DFT results

PBE, intrinsic part, bands filled at 300 K run on Ru2FeSn [Fm-3m], axis: c finished: AHC = 349 S/cm, anomalous off-diagonal thermoelectric conductivity = 2.22 A/(m K)
PBE+D3 run on VI2 (vanadium diiodide) [Pnma, #62] finished: magnetic moment per atom = 0.0 μ_B/atom
r2SCAN+rVV10 run on BaCr2As2 (barium chromium arsenide) [I4/mmm, #139] finished: average volume per atom = 22 Å3/atom
r2SCAN linear response run on Ac2Cu2O5 (actinium copper oxide) [Pbam, #55] finished: magnon bandwidth from linear-response theory = 382 meV, paramagnetic Curie temperature θp from linear-response theory = -252 K, magnon velocity from linear response = 179.4 km s⁻¹, linear-response MFA antiferromagnetic transition temperature T_N = 432 K
r²SCAN run on Ba2CeMoO6 (barium cerium molybdenum oxide) [Fm-3m, #225] finished: ρ_calc = 6.54 g/cm3, energy relative to competing phases = 15 meV per atom, E_coh per atom = 6.09 eV per atom
GGA-PBE run on La3Mg4Ag2 [P-62m] finished: average volume per atom = 27 Å3/atom
r²SCAN run on Li3Al2(PO4)3 [C2] finished: magnetic moment per atom = 0.0 μ_B/atom
GGA-PBE run on U3Pt3Sb4 (uranium platinum antimonide) [I-43d, #220] finished: site magnetic moment (max.) = 1.96 μB, saturation magnetization = 0.30 T, absolute spin polarisation at the Fermi level = 100 %, E(lowest non-FM order) − E(FM) = 15 meV per magnetic atom
r2SCAN+rVV10 run on (C4H4N2)(C2Br4) [P21/c, #14] finished: ΔHf = 0.1 eV per atom
r2SCAN+U run on Ba2Y2Mn4O11 (barium yttrium manganese oxide) [Cmmm, #65] finished: ΔHf = -2.8 eV per atom
HSE run on BaBi2O6 [P-31m] finished: calculated electronic band gap = 2.9 eV [measured: optical gap 2.6 eV (diffuse reflectance)]
r²SCAN run on Th3Ni3Sn4 intermetallic [I-43d, #220] finished: ρ_calc = 9.93 g/cm3, energy relative to competing phases = 20 meV per atom, E_coh per atom = 5.12 eV per atom, DOS at the Fermi level = 1.08 per eV per atom
r²SCAN run on La6Ni6P17 [I-43m] finished: magnetic moment per atom = 0.0 μ_B/atom
GGA-PBE run on KCuZnTe2 (potassium copper zinc telluride) [I-4m2, #119] finished: average volume per atom = 28 Å3/atom
r2SCAN+U run on cubic perovskite AgNiF3 finished: magnetic moment per atom = 0.0 μ_B/atom
GGA-PBE run on LuPdSi [Pnma] finished: ρ_calc = 9.47 g/cm3, energy relative to competing phases = 12 meV per atom, E_coh per atom = 5.11 eV per atom, DOS at the Fermi level = 0.44 per eV per atom